First-principles data

Task: estimate the r2SCAN with a full core hole result for an O atom (neighbours Zn at 1.85 Å (which has 3 O), Zn at 1.91 Å (4 O), In at 2.08 Å (6 O)) in amorphous InGaZnO4 with a low mass density of 4.75 g cm⁻³ (non-defective cell, melt-quench realization 2, spectrum broadened by 1 eV, photon energies calibrated using the experimental ZnO peak) (remark: such values missed their lab check; a learned potential made the glass).
Answer: onset of the O K-edge absorption (where the cross-section reaches 0.25 Mb) 531.31 eV, centroid of the O K-edge absorption (over 528 to 548 eV) 538.43 eV, peak energy of the O K-edge absorption (1st of 2 peaks) 535.1 eV and peak energy of the O K-edge absorption (2nd of 2 peaks) 540.5 eV